Computed values

HSE06 predicts that Na$_{6}$CrO$_{8}$ [P2$_{1}$/m, #11] has a magnetization M of 0.00 μB per atom.